Simulation summary

With r²SCAN, we obtain for Ag2CdGeTe4 (I-4) a density of 5.85 g/cm³, an energy above competing phases of -5 meV/atom and a cohesive energy of 2.69 eV/atom.